Computed values

- orthorhombic Ga2TaSbO8 (Cmmm, orthorhombic), temperature: 600 K: r²SCAN cubic forces at classical thermal displacements percent of harmonic 19, four phonon percent of heat carrying phonons scattering 14, tunnelling percent of conductivity 12
- orthorhombic RbNa2AuO2 (Pnnm, orthorhombic), temperature: 300 K: r²SCAN cubic forces at classical thermal displacements percent of harmonic 25, four phonon percent of heat carrying phonons scattering 15, tunnelling percent of conductivity 9
- trigonal WMoSeS3 (P3m1, trigonal), temperature: 600 K: r²SCAN+rVV10 cubic forces at classical thermal displacements percent of harmonic 16, four phonon percent of heat carrying phonons scattering 7, tunnelling percent of conductivity 0.00
- α-ZrF4, temperature: 300 K: r²SCAN cubic forces at classical thermal displacements percent of harmonic 15, four phonon percent of heat carrying phonons scattering 6, tunnelling percent of conductivity 17